## Hf3PtCu2Zn3 (P-62m)
LAK results
density of states within about 0.4 eV of the Fermi level: 0.618 states/eV per atom

## Hf$_{3}$VS$_{4}$Se$_{4}$ (No. 6)
LDA results
density of states within about 0.4 eV of the Fermi level: 0.363 states/eV per atom
spin polarisation near the Fermi level: 62.97 %
largest spin moment on one atom: 1.069 μB

## Pt$_{3}$Se$_{4}$ (No. 141), antimony dopant on a platinum site (6-fold site), 1 in every 12 substituted
LDA results
density of states within about 0.4 eV of the Fermi level: 0.391 states/eV per atom

## La6IrP2Se3 (P-1), neutral La interstitial, 36-atom cell
HSE06 results
density of states within about 0.4 eV of the Fermi level: 0.407 states/eV per atom

## Mg$_{3}$Y$_{4}$Sn (No. 166), lead dopant on a magnesium site (next to 3 Mg, 3 Sn and 8 Y), 1 in every 12 substituted
LDA results
density of states within about 0.4 eV of the Fermi level: 0.795 states/eV per atom

## Hf$_{4}$C$_{3}$O (No. 65)
r2SCAN results
density of states within about 0.4 eV of the Fermi level: 0.215 states/eV per atom

## AgSnSb (P3m1)
r2SCAN results
density of states within about 0.4 eV of the Fermi level: 0.411 states/eV per atom

## Nb$_{3}$Pd$_{2}$ (No. 139)
HSEsol results
density of states within about 0.4 eV of the Fermi level: 0.600 states/eV per atom

## Sn$_{3}$Ge$_{7}$Si$_{2}$ (No. 156), bismuth dopant on a tin site (next to 1 Ge and 3 Sn), 1 in every 9 substituted
OFR2 results
density of states within about 0.4 eV of the Fermi level: 0.217 states/eV per atom

## Ca3Cu4Ga4 (I-43m)
r²SCAN-L results
density of states within about 0.4 eV of the Fermi level: 0.446 states/eV per atom

## Au6Ag (P4/mmm)
HSE06 results
density of states within about 0.4 eV of the Fermi level: 0.205 states/eV per atom

## La$_{3}$Ir$_{2}$ (No. 148), barium dopant on a lanthanum site (14-fold site), 1 in every 18 substituted
HSE06 results
density of states within about 0.4 eV of the Fermi level: 0.608 states/eV per atom

## Mo$_{3}$IrPtAl$_{3}$ (No. 146), neutral antisite iridium on the aluminum sublattice, 32 atoms per supercell
r2SCAN results
density of states within about 0.4 eV of the Fermi level: 0.744 states/eV per atom

## Ni7PtAl4 (Pm)
PBEsol results
density of states within about 0.4 eV of the Fermi level: 0.588 states/eV per atom
energy of mixing from Ni2Al and Pt2Al in the Pnma structure: -4.869 meV/atom

## La$_{4}$GeP$_{2}$Se (No. 10), neutral oxygen interstitial, 32 atoms per supercell
MVS results
density of states within about 0.4 eV of the Fermi level: 0.223 states/eV per atom

## CuMn2Ge2 (Pmma), neutral C interstitial, 30-atom cell
r2SCAN results
density of states within about 0.4 eV of the Fermi level: 0.459 states/eV per atom
spin polarisation near the Fermi level: 1.47 %
net spin moment of the cell: 30.22 μB
largest spin moment on one atom: 3.143 μB